Calculated properties

ZnSbF6 (space group R-3) / r2SCAN / mean Bader charge (Zn): 1.55 e / mean Bader charge (Sb): 2.83 e / mean Bader charge (F): -0.73 e
tetragonal Y₂Hf₂O₅Se₂ (space group I4/mmm) / r2SCAN / mean Bader charge (Y): 2.10 e / mean Bader charge (Hf): 2.67 e / mean Bader charge (O): -1.39 e / mean Bader charge (Se): -1.29 e